Simulation summary

crystal & space group & case & theory & remark & result \\
\hline
amorphous Al2O3 with 7.2 F per nm² & - & C atom (in C2H6Ga; bonded to 3 H and Ga; one of 2 alike) of reacted GaMe3 (split into C2H6Ga (on F) and CH3 (on Al)), coverage 0.90 per nm² & r2SCAN ΔSCF on r2SCAN+rVV10 geometries & not checked against measurements; one small patch, and a learned potential made the glass; the surface is metastable, as it has a lower form; other products may be lower & core-level C 1s binding-energy shift (relative to C bonded to 3 H and Ga in gaseous GaMe3) 1.33 eV; initial-state part of the C 1s shift (relative to C bonded to 3 H and Ga in gaseous GaMe3) 2.15 eV; final-state (screening) part of the C 1s shift (relative to C bonded to 3 H and Ga in gaseous GaMe3) -0.82 eV \\
amorphous oxide of In and Zn in the atomic ratio 2:1 & - & O atom (bonded to 3 In and 1 Zn; 3.73 Å from the defect) at an O vacancy holding one H (charge +1; as H on metal; the missing O was bonded to 3 In and 1 Zn; nearest metals Zn at 2.2 Å, In at 2.2 Å, In at 2.3 Å, In at 2.3 Å and Zn at 3.4 Å) & r²SCAN & not checked against measurements; a learned potential made the glass; without the cell's charged background, about 0.2 eV higher per unit of positive charge; with the core hole its sign may differ & initial-state O 1s binding-energy shift (relative to its element's mean in the defect-free film) 0.53 eV; initial-state O 1s binding-energy shift (relative to the same atom without the defect) 0.19 eV \\
perovskite SrTiO3 with 2 Gd for Sr and 1 Sr vacancy in 4 formula units & - & lowest arrangement found, stress-free, space group Pm, pseudocubic axes a ≤ b ≤ c & GGA-PBEsol & not checked against measurements; the cell is polar, so this may be a frozen ferroelectric's response; omits the quantum motion that keeps real SrTiO3 non-polar; includes local shifts around the defects & ionic polarization from formal charges 29.9 μC/cm² \\
Cu & Fm-3m, #225 & impurity-diffusion jump of one iron atom into a neighboring copper vacancy, jump distance 2.53 Å, fractional displacement (0, 0.5, 0.5) & RPBE + a wind-force scattering model & the same calculation in r2SCAN missed its lab check; the functionals differ widely & electron-wind coefficient K, the wind's effective charge times the resistivity (negative if pushed along the electron flow) (current along the jump) -297 μΩ cm \\
tetragonal SrTiO3 & I4/mcm & vacancy of Ti, charge -3, spin 1/2, about C1 symmetry & HSE & this charge is never the stable one; some of the distortion may be the host's own & net spin on all the O atoms 1.05 electrons; net spin on all the Sr atoms -0.01 electrons; net spin on all the Ti atoms -0.04 electrons \\
reaction Al(C2H5)2(acac)* → Al(C2H5)(acac)* + C2H5* on Al-terminated RuAl(100) & - & acac: acetylacetonate & harmonic transition-state theory on rev-vdW-DF2 & this method missed its lab check on barriers & log10 of the forward rate constant in s⁻¹ (200 °C) 6.4; log10 of the forward rate constant in s⁻¹ (300 °C) 7.4; log10 of the forward rate constant in s⁻¹ (400 °C) 8.1; log10 of the backward rate constant in s⁻¹ (300 °C, per site at unit coverages) 5.8; log10 of the reaction probability per collision from the gas (300 °C) 0.0 \\
one Rh atom on a free-standing pristine SnS2 monolayer with the octahedral 1T structure & - & - & HSE06+rVV10 on r2SCAN+rVV10 geometries & not checked against measurements & barrier to pass through the sheet from where it lands 2.01 eV \\
wurtzite-structure Al0.67Sc0.33N with 16.7% of its cation sites occupied by La & - & (0001) film, εxx = εyy = +3%, single SQS cell (Al24Sc16La8N48) & r2SCAN+rVV10 & not checked against measurements & lattice constant a 3.519 Å; lattice constant c 4.976 Å \\